Calculated properties

At the PET-MAD-S 1.6 (machine-learned potential) level, B2AsSb [R3m] (+3% biaxial strain in the (11-20) plane) shows an average volume per atom of 16.7 Å³ per atom.